rev-vdW-DF2 with HSE06 band edges run on MgZnO2 in Pmc21, Pb on Mg's site, an ordered alloy, with the pure elements as reservoirs (remark: not checked against measurements) finished: formation energy with Fermi level in mid gap = 4.46 eV, most stable charge with Fermi level in mid gap = 1 e
rev-vdW-DF2 with HSE06 band edges run on Al3As4In in P-43m, #215, iron atom occupying an indium lattice site (Fe_{In}), chemically ordered alloy, elemental reservoirs (Δμ_i = 0 for all species) (remark: not checked against measurements) finished: formation energy with Fermi level in mid gap = 1.56 eV, most stable charge with Fermi level in mid gap = 0.00 e
rev-vdW-DF2 with HSE06 band edges run on Ge4Se3S in P-1, interstitial Pd, an ordered alloy, with the pure elements as reservoirs (remark: a lower state may be missing; not checked against measurements) finished: formation energy with Fermi level in mid gap = 0.28 eV, most stable charge with Fermi level in mid gap = 0.00 e
r²SCAN with HSE06 band edges run on B4C in Cm, #8, interstitial potassium (K_{i}), using elemental reference phases for the atomic chemical potentials (remark: a lower state may be missing; not checked against measurements) finished: formation energy with Fermi level in mid gap = 10.21 eV, most stable charge with Fermi level in mid gap = 1 e
HSE06 run on MgSe2Zn in P-4m2, #115, beryllium atom occupying a magnesium lattice site (Be_{Mg}), chemically ordered alloy, elemental reservoirs (Δμ_i = 0 for all species) (remark: not checked against measurements) finished: formation energy with Fermi level in mid gap = 1.06 eV, most stable charge with Fermi level in mid gap = 0.00 e, formation energy with Fermi level at valence band top (charge 0) = 1.06 eV
HSE06 run on Zn4SeS3 in P-43m, Sn on Se's site, an ordered alloy, with the pure elements as reservoirs (remark: not checked against measurements) finished: formation energy with Fermi level in mid gap = 4.81 eV, most stable charge with Fermi level in mid gap = 0.00 e, formation energy with Fermi level at valence band top (charge +4) = 0.99 eV, formation energy with Fermi level at valence band top (charge +1) = 3.33 eV, formation energy with Fermi level at valence band top (charge 0) = 4.81 eV, formation energy with Fermi level at valence band top (charge -1) = 6.90 eV
rev-vdW-DF2 with HSE06 band edges run on GaAl3P4 in P-43m, interstitial Si, an ordered alloy, with the pure elements as reservoirs (remark: a lower state may be missing; not checked against measurements) finished: formation energy with Fermi level in mid gap = 3.75 eV, most stable charge with Fermi level in mid gap = 2 e
HSE06 run on luzonite-type AlAs4Ga3, germanium atom occupying an aluminum lattice site (Ge_{Al}), chemically ordered alloy, elemental reservoirs (Δμ_i = 0 for all species) (remark: not checked against measurements) finished: formation energy with Fermi level in mid gap = 1.41 eV, most stable charge with Fermi level in mid gap = 1 e, formation energy with Fermi level at valence band top (charge +1) = 0.57 eV
HSE06 run on rock-salt PbSe, phosphorus atom occupying a selenium lattice site (P_{Se}), using elemental reference phases for the atomic chemical potentials (remark: not checked against measurements) finished: formation energy with Fermi level in mid gap = 1.51 eV, most stable charge with Fermi level in mid gap = -1 e, formation energy with Fermi level at valence band top (charge -1) = 1.87 eV
HSE06 run on PbZrO3 (lead(II) zirconate) in Pbam, orthorhombic, Er dopant on a Pb site, on the 4h site with 8 O neighbours at a mean 2.73 Å, elemental reservoirs (remark: the guest's 4f shell is frozen; not checked against measurements) finished: formation energy with Fermi level in mid gap = -5.63 eV, most stable charge with Fermi level in mid gap = 1 e, formation energy with Fermi level at valence band top (charge +1) = -7.59 eV, formation energy with Fermi level at valence band top (charge -1) = -0.45 eV
rev-vdW-DF2 with HSE06 band edges run on As2Se3 in C2/m, #12, tellurium atom occupying a selenium lattice site (Te_{Se}), 4i Wyckoff site, 3 As neighbours, mean distance 2.62 Å, chemical potentials set to the elemental phases (remark: a lower state may be missing; not checked against measurements) finished: formation energy with Fermi level in mid gap = 0.22 eV, most stable charge with Fermi level in mid gap = 0.00 e
rev-vdW-DF2 with HSE06 band edges run on Al7N8Sc in Cm, #8, gold atom occupying a scandium lattice site (Au_{Sc}), chemically ordered alloy, elemental reservoirs (Δμ_i = 0 for all species) (remark: not checked against measurements) finished: formation energy with Fermi level in mid gap = 7.81 eV, most stable charge with Fermi level in mid gap = -1 e
r²SCAN with HSE06 band edges run on MgAl2O4 spinel in Fd-3m, W on Al's site, with the pure elements as reservoirs (remark: not checked against measurements) finished: formation energy with Fermi level in mid gap = 5.53 eV, most stable charge with Fermi level in mid gap = 1 e
HSE06 run on MgSe8Zn7 in F-43m, #216, erbium atom occupying a zinc lattice site (Er_{Zn}), ordered alloy, Wyckoff position 4b coordinated by 4 Se atoms at 2.47 Å on average, using elemental reservoirs (remark: the guest's 4f shell is frozen; not checked against measurements) finished: formation energy with Fermi level in mid gap = -1.82 eV, most stable charge with Fermi level in mid gap = 1 e, formation energy with Fermi level at valence band top (charge +1) = -3.07 eV
HSE06 run on BiSbTe3 in P2/m, #10, carbon atom occupying a tellurium lattice site (C_{Te}), chemically ordered alloy, host site 1a with 4 Sb/2 Bi coordination, d_avg = 3.21 Å, Δμ = 0 relative to the pure elements (remark: an unsure finite-size correction; not checked against measurements) finished: formation energy with Fermi level in mid gap = 4.43 eV, most stable charge with Fermi level in mid gap = -2 e, formation energy with Fermi level at valence band top (charge -2) = 5.07 eV
rev-vdW-DF2 with HSE06 band edges run on Al2AsSb in P-4m2, #115, niobium atom occupying an aluminum lattice site (Nb_{Al}), chemically ordered alloy, elemental reservoirs (Δμ_i = 0 for all species) (remark: not checked against measurements) finished: formation energy with Fermi level in mid gap = 2.49 eV, most stable charge with Fermi level in mid gap = 0.00 e
HSE06 run on cristobalite-like GeSe2 in I-42d, #122, interstitial lithium (Li_{i}), using elemental reference phases for the atomic chemical potentials (remark: a lower state may be missing; not checked against measurements) finished: formation energy with Fermi level in mid gap = -1.70 eV, most stable charge with Fermi level in mid gap = 1 e, formation energy with Fermi level at valence band top (charge +1) = -2.93 eV
HSE06 run on HfO4Zr in P21, #4, silver atom occupying a hafnium lattice site (Ag_{Hf}), chemically ordered alloy, elemental reservoirs (Δμ_i = 0 for all species) (remark: a hybrid suits this metal reservoir poorly; not checked against measurements) finished: formation energy with Fermi level in mid gap = 10.86 eV, most stable charge with Fermi level in mid gap = -3 e, formation energy with Fermi level at valence band top (charge +1) = 13.14 eV, formation energy with Fermi level at valence band top (charge 0) = 13.74 eV, formation energy with Fermi level at valence band top (charge -1) = 14.84 eV, formation energy with Fermi level at valence band top (charge -2) = 16.61 eV
r²SCAN+rVV10 with HSE06 band edges run on Bi3SbTe6 in R-3m, #166, interstitial copper (Cu_{i}), chemically ordered alloy, elemental reservoirs (Δμ_i = 0 for all species) (remark: a lower state may be missing; not checked against measurements) finished: formation energy with Fermi level in mid gap = 0.52 eV, most stable charge with Fermi level in mid gap = 1 e
HSE06 run on anatase TiO2 in I41/amd, In on Ti's site, with the pure elements as reservoirs (remark: a hybrid suits this metal reservoir poorly; not checked against measurements) finished: formation energy with Fermi level in mid gap = 6.61 eV, most stable charge with Fermi level in mid gap = -1 e, formation energy with Fermi level at valence band top (charge +2) = 5.38 eV, formation energy with Fermi level at valence band top (charge +1) = 6.34 eV, formation energy with Fermi level at valence band top (charge -1) = 8.45 eV
r²SCAN with HSE06 band edges run on alpha-O2Te in P41212, #92, phosphorus atom occupying an oxygen lattice site (P_{O}), using elemental reference phases for the atomic chemical potentials (remark: not checked against measurements) finished: formation energy with Fermi level in mid gap = 2.18 eV, most stable charge with Fermi level in mid gap = 1 e
rev-vdW-DF2 with HSE06 band edges run on CuAu-I AlAs2Ga, rhenium atom occupying an aluminum lattice site (Re_{Al}), chemically ordered alloy, elemental reservoirs (Δμ_i = 0 for all species) (remark: not checked against measurements) finished: formation energy with Fermi level in mid gap = 3.66 eV, most stable charge with Fermi level in mid gap = 0.00 e
r²SCAN with HSE06 band edges run on zircon-type HfO4Si, platinum atom occupying a silicon lattice site (Pt_{Si}), best-case growth conditions for incorporation, μ_Pt = 0 eV and μ_Si = -7.1 eV with the elemental standard states as zero (remark: not checked against measurements) finished: formation energy with Fermi level in mid gap = 3.73 eV
rev-vdW-DF2 with HSE06 band edges run on In3AlAs4 in P-43m, Ag on Al's site, an ordered alloy, with the pure elements as reservoirs (remark: not checked against measurements) finished: formation energy with Fermi level in mid gap = 2.71 eV, most stable charge with Fermi level in mid gap = -1 e
r²SCAN+rVV10 with HSE06 band edges run on Al4AsSb3 in P-43m, #215, tin atom occupying an antimony lattice site (Sn_{Sb}), chemically ordered alloy, elemental reservoirs (Δμ_i = 0 for all species) (remark: not checked against measurements) finished: formation energy with Fermi level in mid gap = 1.28 eV, most stable charge with Fermi level in mid gap = -1 e
HSE06 run on InAlP2 in P-4m2, interstitial Ta, with the pure elements as reservoirs (remark: a lower state may be missing; a hybrid suits this metal reservoir poorly; not checked against measurements) finished: formation energy with Fermi level in mid gap = 3.79 eV, most stable charge with Fermi level in mid gap = 2 e, formation energy with Fermi level at valence band top (charge +4) = 0.97 eV, formation energy with Fermi level at valence band top (charge +2) = 1.52 eV, formation energy with Fermi level at valence band top (charge +1) = 2.67 eV, formation energy with Fermi level at valence band top (charge 0) = 4.41 eV
r²SCAN with HSE06 band edges run on ferroelectric LiNbO3, gadolinium atom occupying a niobium lattice site (Gd_{Nb}), best-case growth conditions for incorporation, μ_Gd = -8.47 eV and μ_Nb = -7.72 eV with the elemental standard states as zero (remark: the guest's 4f shell is frozen; not checked against measurements) finished: formation energy with Fermi level in mid gap = 2.36 eV
r²SCAN with HSE06 band edges run on AlGa3P4 in P-43m, #215, lithium atom occupying a gallium lattice site (Li_{Ga}), chemically ordered alloy, elemental reservoirs (Δμ_i = 0 for all species) (remark: not checked against measurements) finished: formation energy with Fermi level in mid gap = 1.19 eV, most stable charge with Fermi level in mid gap = -2 e
r²SCAN with HSE06 band edges run on N5Ta3 in Cmcm, #63, interstitial iron (Fe_{i}), using elemental reference phases for the atomic chemical potentials (remark: a lower state may be missing; not checked against measurements) finished: formation energy with Fermi level in mid gap = 0.07 eV, most stable charge with Fermi level in mid gap = 2 e
HSE06 run on CdMg3Te4 in P-43m, #215, cobalt atom occupying a cadmium lattice site (Co_{Cd}), chemically ordered alloy, elemental reservoirs (Δμ_i = 0 for all species) (remark: a hybrid suits this metal reservoir poorly; not checked against measurements) finished: formation energy with Fermi level in mid gap = 0.30 eV, most stable charge with Fermi level in mid gap = 0.00 e, formation energy with Fermi level at valence band top (charge 0) = 0.30 eV, formation energy with Fermi level at valence band top (charge -1) = 2.60 eV
HSE06 run on AlSb in F-43m, #216, interstitial potassium (K_{i}), using elemental reference phases for the atomic chemical potentials (remark: a lower state may be missing; not checked against measurements) finished: formation energy with Fermi level in mid gap = 1.68 eV, most stable charge with Fermi level in mid gap = 1 e, formation energy with Fermi level at valence band top (charge +1) = 0.80 eV
rev-vdW-DF2 with HSE06 band edges run on rhombohedral BaO3Ti, palladium atom occupying a barium lattice site (Pd_{Ba}), using elemental reference phases for the atomic chemical potentials (remark: not checked against measurements) finished: formation energy with Fermi level in mid gap = 7.69 eV, most stable charge with Fermi level in mid gap = 0.00 e